First-principles data

Sr3MoO6 (space group P21/c)
functional: a calculation of effective masses (r2SCAN on HSE06's structure, without spin-orbit coupling)
energy separation to the next band at the valence band maximum: 0.00 eV

1T-SnS₂
functional: AMSET without the carriers' screening of phonons (r2SCAN's bands fitted to HSE06's, with spin-orbit coupling)
Seebeck coefficient calculated with AMSET at 600 K and a hole concentration of 10¹⁹ cm⁻³: 485 μV/K
intrinsic hole–polar-phonon scattering rate at 600 K: 255.4 per ps
relative contribution of polar optical phonons to hole scattering in the pure crystal at 600 K: 82 %

chalcopyrite CdGeP₂, temperature: 600, bands: hse06, carriers: electrons, doping: 19
functional: phonons at Γ and the response to a field (r2SCAN)
static dielectric constant used in AMSET: 13.2
effective polar phonon frequency in energy units: 38 meV

ZrHf₂N₂ (space group R3̄m)
functional: Eliashberg theory (on r2SCAN's linear response, with PBEsol's spin-orbit correction)
electronic heat capacity coefficient calculated with r2SCAN, after any correction for spin-orbit interaction: 4.06 mJ/(mol K²)
anisotropic Eliashberg Tc (r2SCAN, with any spin-orbit correction): 0.1 K
electron-phonon coupling constant: 0.34
superconducting transition temperature from isotropic Eliashberg theory: 0.1 K
r2SCAN London penetration depth λL in the clean limit, including any SOC correction: 69 nm
r2SCAN superconducting coherence length in the clean limit, including any spin-orbit correction: 4595 nm

PbSb₂Te₄ (space group R3̄m), temperature: 600, bands: hse06, carriers: holes, doping: 19
functional: AMSET without the carriers' screening of phonons (r2SCAN's bands fitted to HSE06's, without spin-orbit coupling)
relative contribution of polar optical phonons to hole scattering in the pure crystal at 600 K: 88 %
intrinsic hole–polar-phonon scattering rate at 600 K: 67.1 per ps
Seebeck coefficient calculated with AMSET at 600 K and a hole concentration of 10¹⁹ cm⁻³: 253 μV/K

Ga₂Ta₃ (space group P4/mbm), (221) facet
functional: r²SCAN
work function Φ: 4.53 eV

tetragonal VPbO₃
functional: Boltzmann equation in r2SCAN+U
proportion of κ_lat due to intermode phonon tunnelling at 300 K (Boltzmann transport, r²SCAN+U): 2.00 %
mean fractional linewidth ⟨Γ/ω⟩ at T = 300 K from the r2SCAN+U phonon Boltzmann equation: 1.80 %

Cu₂BaSiS₄ (space group I222)
functional: HSE06
average volume per atom: 22.6 A^3/atom

RhGe (space group Pnma)
functional: isotropic Eliashberg theory in r2SCAN
superconducting transition temperature from isotropic Eliashberg theory: 2.1 K
experiment: superconducting temperature = 0.96 K (B31 (MnP type))

lithiated spinel TiLiO₂
functional: r2SCAN+DMFT at 600 K with no U on the anions, paramagnetic
lowest plasmon energy (DMFT, best-conducting or mean polarization): 1.89 eV

Hf2NbTe2 (space group I4/mmm)
functional: r2SCAN+rVV10
D_calc: 9.75 g cm⁻³
energy above the lowest-energy combination of other phases: -39 meV/atom
energy of cohesion: 5.72 eV atom⁻¹
DOS at EF: 0.43 per eV per atom

Ga₂CuAsTe₂ (space group I4̄m2)
functional: HSE06
calculated electronic band gap: 0.87 eV

Ti₃SiO₈ (space group I4̄2m)
functional: r²SCAN
net magnetic moment μ: 0.00 μB/atom

Cu2InBSe4 (space group I-4)
functional: r2SCAN+rVV10, without spin-orbit coupling, averaged at 300 K, over all directions
average effective mass of holes: 1.00 m₀

orthorhombic InLaO₃
functional: HSE06 with spin-orbit coupling where it matters, at 300 K
electron density-of-states effective mass (HSE06): 0.44 m₀

LaSb₃O₉ (space group Cmcm)
functional: r2SCAN+D4
formation energy per atom: -2.06 eV atom⁻¹